Simulation summary

Within HSE, the Ge-Ge + 2H complex at a regular bond near the GeO₂/Ge(001) interface (1.1 Å into the Ge from interface 1) (remark: one site in one model) is found to have a net spin polarization N↑ − N↓ in charge state 0 of 0.00 Bohr magnetons.

As on Si's site with added H near the interface of HfO2/SiO2 on Si0.75Ge0.25(001) strained to Si (3.1 Å into the Si0.75Ge0.25 from interface 1, the upper (001) face of Si0.75Ge0.25 against SiO2) was studied in HSE (remark: one site in one model; the passivant doesn't stay bonded at the defect), where its net spin polarization N↑ − N↓ in charge state +2 equals 0.00 Bohr magnetons.

a near-interface V_C at the polar faces of 4H-SiC under nitrided SiO₂ (1.3 Å into the 4H-SiC from interface 1, the Si face, (0001), of 4H-SiC against nitrided SiO2, at a site bonded to 4 Si) was studied in HSE (remark: one site in one model; the defect moves or rebonds away from this site), where its net spin polarization N↑ − N↓ in charge state +1 equals 1 Bohr magnetons, its shortest Si-Si distance across the vacancy in charge state +1 equals 3.05 Å and its maximum Hirshfeld spin moment on a single atom (Si), charge state +1 equals 0.33 Bohr magnetons.

(V_N + Cl) near the interface of GaN(1-100) with overlying SiO₂ (0.5 Å into the GaN from interface 1) was studied in HSE (remark: one site in one model), where its net spin polarization N↑ − N↓ in charge state +2 equals 0.00 Bohr magnetons, its distance from the Cl atom to its nearest bonded neighbor, Ga, in the +2 charge state equals 2.269 Å and its IAO atomic charge of Cl for the defect in charge state +2 equals 0.04 e.

a near-interface P–H complex (P on the Si site) in SiO₂/Si(001) (2.7 Å into the Si from interface 1) was studied in HSE (remark: one site in one model; its depth differs with its charge), where its net spin polarization N↑ − N↓ in charge state +2 equals 0.00 Bohr magnetons.

substitutional N on an O site near the amorphous Al₂O₃/amorphous InGaZn₄O₇ interface (6.4 Å into the amorphous InGaZn4O7 from interface 1, at a site bonded to 1 Ga + 1 In + 2 Zn) was studied in HSE (remark: one site in one model), where its net spin polarization N↑ − N↓ in charge state +4 equals 1 Bohr magnetons, its distance from the N atom to its nearest bonded neighbor, O, in the +4 charge state equals 1.320 Å, its IAO atomic charge of N for the defect in charge state +4 equals -0.02 e and its maximum Hirshfeld spin moment on a single atom (N), charge state +4 equals 0.57 Bohr magnetons.

Within HSE, interstitial H near the interfaces of the Hf₀.₅Zr₀.₅O₂/SiO₂ stack on Si(001) (0.7 Å into the amorphous SiO2 from interface 2, the first interface of SiO2 with Hf0.5Zr0.5O2, bonded to 1 O at charge +1, bonded to 1 Hf + 1 Zr at charge -1) (remark: one site in one model; the H stays a proton, with its electrons on the stack's own atoms) is found to have a net spin polarization N↑ − N↓ in charge state 0 of 1 Bohr magnetons, a distance from the H atom to its nearest bonded neighbor, O, in the 0 charge state of 0.975 Å, an IAO atomic charge of H for the defect in charge state 0 of 0.41 e and a maximum Hirshfeld spin moment on a single atom (Hf), charge state 0 of 0.41 Bohr magnetons.

an N vacancy near the interface of pseudomorphic Al0.5Ga0.5N on GaN(0001) (4.1 Å into the Al0.5Ga0.5N from interface 2, the N face, (000-1), of GaN against Al0.5Ga0.5N, at a site bonded to 2 Al + 2 Ga) was studied in HSE (remark: one site in one model), where its net spin polarization N↑ − N↓ in charge state -1 equals 0.00 Bohr magnetons and its d_min(Al-Ga) across the vacancy, q = -1 equals 2.72 Å.

Within HSE, oxygen vacancy near the a-HfO₂/a-In₂O₃ interface (5.4 Å into the amorphous HfO2 from interface 1, at a site bonded to 2 Hf) (remark: one site in one model) is found to have a net spin polarization N↑ − N↓ in charge state +2 of 0.00 Bohr magnetons and a shortest Hf-Hf distance across the vacancy in charge state +2 of 4.59 Å.

substitutional Hf on an Al site near the amorphous HfO₂/amorphous Al₂O₃ interface (1.1 Å into the amorphous Al2O3 from interface 1, at a site bonded to 5 O) was studied in HSE (remark: one site in one model), where its net spin polarization N↑ − N↓ in charge state 0 equals 1 Bohr magnetons, its distance from the Hf atom to its nearest bonded neighbor, O, in the 0 charge state equals 2.003 Å, its IAO atomic charge of Hf for the defect in charge state 0 equals 1.50 e and its maximum Hirshfeld spin moment on a single atom (Hf), charge state 0 equals 0.34 Bohr magnetons.

Within HSE, Si on Ga's site with added H near the interface of Si3N4 on the polar faces of GaN (0.8 Å into the GaN from interface 1, the Ga face, (0001), of GaN against Si3N4) (remark: one site in one model) is found to have a net spin polarization N↑ − N↓ in charge state +1 of 1 Bohr magnetons and a maximum Hirshfeld spin moment on a single atom (Ga), charge state +1 of 0.37 Bohr magnetons.

Within HSE, H_i point defect near the interface of a-Al₂O₃ on a-SiO₂ (1.5 Å into the amorphous Al2O3 from interface 1, bonded to 1 O at charge +1, bonded to 2 Al at charge -1) (remark: one site in one model; the H stays a proton, with its electrons on the stack's own atoms) is found to have a net spin polarization N↑ − N↓ in charge state 0 of 1 Bohr magnetons, a distance from the H atom to its nearest bonded neighbor, O, in the 0 charge state of 0.965 Å, an IAO atomic charge of H for the defect in charge state 0 of 0.36 e and a maximum Hirshfeld spin moment on a single atom (Al), charge state 0 of 0.45 Bohr magnetons.

H_i point defect near the interface of a-HfO₂ on a-SiO₂ (3.4 Å into the amorphous SiO2 from interface 1, bonded to 1 O at charge +1, bonded to 1 Si at charge -1) was studied in HSE (remark: one site in one model), where its net spin polarization N↑ − N↓ in charge state -1 equals 0.00 Bohr magnetons, its distance from the H atom to its nearest bonded neighbor, Si, in the -1 charge state equals 1.458 Å and its IAO atomic charge of H for the defect in charge state -1 equals -0.21 e.

an S vacancy with added F near the interface of amorphous HfO2 on monolayer MoS2 (1.5 Å into the monolayer MoS2 from interface 1) was studied in HSE06+D3(BJ) (remark: one site in one model), where its net spin polarization N↑ − N↓ in charge state +1 equals 0.00 Bohr magnetons, its distance from the F atom to its nearest bonded neighbor, Mo, in the +1 charge state equals 2.191 Å and its IAO atomic charge of F for the defect in charge state +1 equals -0.49 e.

Within HSE, an N dangling bond (backed by three Ga) with S in place of the N near the interface of SiO2 on the polar faces of Al0.25Ga0.75N (1.1 Å into the Al0.25Ga0.75N from interface 2, the N face, (000-1), of Al0.25Ga0.75N against SiO2) (remark: one site in one model) is found to have a net spin polarization N↑ − N↓ in charge state +2 of 0.00 Bohr magnetons, a distance from the S atom to its nearest bonded neighbor, Ga, in the +2 charge state of 2.218 Å and an IAO atomic charge of S for the defect in charge state +2 of -0.15 e.

one O2 molecule on free-standing monolayer h-BN with a four-atom hole (one N and its three neighbours) whose 6 rim atoms each carry one H (in its physisorption well) was studied in RPBE-D3(0) on r2SCAN+rVV10 geometries, where its net magnetic moment equals 2 Bohr magnetons.

Within HSE, V_Si near the interface of SiO₂ on a strain-relaxed Si₀.₅Ge₀.₅(001) substrate (0.8 Å into the Si0.5Ge0.5 from interface 2, at a site bonded to 1 Ge + 2 O + 1 Si) (remark: one site in one model) is found to have a net spin polarization N↑ − N↓ in charge state 0 of 0.00 Bohr magnetons and a d_min(O-Si) across the vacancy, q = 0 of 1.69 Å.

a Ge vacancy close to the interface of a Si₀.₅Ge₀.₅ epilayer pseudomorphically strained to Si(001) (7.7 Å into the Si0.5Ge0.5 from interface 1, at a site bonded to 3 Ge + 1 Si) was studied in HSE (remark: one site in one model), where its net spin polarization N↑ − N↓ in charge state 0 equals 0.00 Bohr magnetons and its shortest Ge-Ge distance across the vacancy in charge state 0 equals 2.85 Å.

Within HSE, V_O near the orthorhombic Hf₀.₅Zr₀.₅O₂(100)/amorphous Al₂O₃ interface (5.8 Å into the orthorhombic Hf0.5Zr0.5O2 from interface 2, at a site bonded to 2 Hf + 1 Zr) (remark: one site in one model) is found to have a net spin polarization N↑ − N↓ in charge state +1 of 1 Bohr magnetons, a d_min(Zr-Hf) across the vacancy, q = +1 of 3.64 Å and a maximum Hirshfeld spin moment on a single atom (Zr), charge state +1 of 0.27 Bohr magnetons.

Within HSE, a Si monovacancy near the interface between Al₂O₃ and Si(001) (8.6 Å into the Si from interface 2, the lower (001) face of Si against Al2O3, at a site bonded to 4 Si) (remark: one site in one model; a broken-symmetry spin state) is found to have a net spin polarization N↑ − N↓ in charge state 0 of 0.00 Bohr magnetons, a shortest Si-Si distance across the vacancy in charge state 0 of 2.86 Å and a maximum Hirshfeld spin moment on a single atom (Si), charge state 0 of -0.46 Bohr magnetons.

Within HSE, a near-interface oxygen interstitial in a-Al₂O₃/bixbyite-In₂O₃(001) (5.0 Å into the amorphous Al2O3 from interface 1, bonded to 2 Al + 1 O at charge 0, bonded to 3 Al at charge -2) (remark: one site in one model; its depth differs with its charge) is found to have a net spin polarization N↑ − N↓ in charge state -2 of 0.00 Bohr magnetons, a distance from the O atom to its nearest bonded neighbor, Al, in the -2 charge state of 1.747 Å and an IAO atomic charge of O for the defect in charge state -2 of -0.91 e.

the O-decorated V_As near the interface between Al₂O₃ and cation-terminated In₀.₅Ga₀.₅As(001) (2.0 Å into the In0.5Ga0.5As from interface 1, the upper cation-terminated (001) face of In0.5Ga0.5As against Al2O3) was studied in HSE (remark: one site in one model), where its net spin polarization N↑ − N↓ in charge state +1 equals 0.00 Bohr magnetons, its distance from the O atom to its nearest bonded neighbor, Ga, in the +1 charge state equals 1.955 Å and its IAO atomic charge of O for the defect in charge state +1 equals -0.77 e.

interstitial H near the HfO₂/GaN(0001) interface (1.1 Å into the amorphous HfO2 from interface 1, the Ga face, (0001), of GaN against HfO2, bonded to 1 O at charge +1, bonded to 1 Ga + 1 Hf at charge -1) was studied in HSE (remark: one site in one model), where its net spin polarization N↑ − N↓ in charge state +1 equals 0.00 Bohr magnetons, its distance from the H atom to its nearest bonded neighbor, O, in the +1 charge state equals 0.999 Å and its IAO atomic charge of H for the defect in charge state +1 equals 0.38 e.

Within HSE, interstitial O near the interface of HfO2/SiO2 on Si(110) (1.1 Å into the amorphous HfO2 from interface 3, the second interface of SiO2 with HfO2, bonded to 3 Hf + 1 O at charge 0, bonded to 2 Hf at charge -2) (remark: one site in one model) is found to have a net spin polarization N↑ − N↓ in charge state 0 of 0.00 Bohr magnetons, a nearest-neighbor distance of the O atom, to O, charge state 0 of 1.480 Å and an IAO atomic charge of O for the defect in charge state 0 of -0.40 e.